Computed values

formula, system, functional, remark, result
bare tungsten(110), "tetrakis(dimethylamido)hafnium adsorbed on a full inhibitor layer of (dimethylamino)trimethylsilane (bound by SiMe3(NMe2) → SiC5H14N* + ½ H2; 2.0 per nm²), less one molecule per cell,, simulation cell cross-section 1.48 nm²", rev-vdW-DF2//r²SCAN+rVV10, not checked against measurements, "adsorption energy for molecular (undissociated) adsorption, negative if favourable -1.78 eV"
"Si(OEt)4 adsorbed on bare NiSi(010), in the setting Pnma, whose b is the shortest axis", "molecular adsorption, coverage 0.44 nm⁻²", r²SCAN+rVV10, "the thin slab distorts; the surface is metastable, as it has a lower form", "slab deformation energy 0.10 eV; adsorbate preparation energy 0.45 eV; adsorbate-slab interaction energy, excluding deformation energies -2.14 eV; nonlocal dispersion contribution to the adsorption energy -0.86 eV"
a-InGaZnO (In:Ga:Zn = 1:3:2), "O atom (bonded to 1 In and 2 Ga; 3.49 Å from the defect) at an O vacancy (charge +2; the missing O was bonded to 1 In and 2 Ga; nearest metals Ga at 2.2 Å, In at 2.6 Å, Ga at 3.0 Å, Zn at 3.4 Å and In at 3.5 Å)", r²SCAN, such values missed their lab check; a learned potential made the glass; includes a lasting rearrangement of the glass, C_Q(¹⁷O) 5.58 MHz; η (EFG) 0.59
interfacial O at coincident Cu(001)/TiN(001), "one solute atom per 0.83 nm², with TiN strained 1.5% and 1.5% to fit a 13:9 surface-cell match at 33.7° rotation", r²SCAN, "not checked against measurements; an idealized interface, with no sites tried inside the TiN", "segregation energy at the most stable site, relative to an interstitial site in bulk Cu (negative = favorable segregation) -2.20 eV"
reaction Ir(Me-amd)(CO)2* + O* → Ir(CH3NC(CH3)NCH2)(CO)2* + OH* on Ir(111), "Me-amd: N,N'-dimethylacetamidinate", rev-vdW-DF2, -, "transition-state C–H bond length for the bond being broken 1.44 Å; dTS(H-O), forming bond 1.16 Å; TS imaginary mode frequency with a frozen slab (absolute value) 1136 cm^-1; total net Bader charge of the adsorbed species in the TS geometry -0.49 e; ΔE_ZPE‡ for the forward reaction -0.17 eV"
O on N's site in a stack of amorphous ZrO2 between TiN(001) electrodes with 5.2 more O per nm², "4.3 Å inside the electrode from interface 1, at a site bonded to 6 Ti, 8.6×10¹³ per cm²", GGA-PBEsol, one site in one model, QTAIM atomic charge of O -1.41 e
reaction Ru(EtCp)* → Ru* + (EtCp)* on Ru(0001), -, rev-vdW-DF2, this method puts whole depositions too far uphill, ΔrE for separately adsorbed species -0.01 eV
C2H2 adsorbed on the Al-terminated θ-CuAl2(001) surface, -, RPBE//rev-vdW-DF2, the same calculation in rev-vdW-DF2 missed its lab check, binding energy to the surface (negative if bound) -1.73 eV; reaction energy of formation from gaseous CH4 and gaseous H2 2.80 eV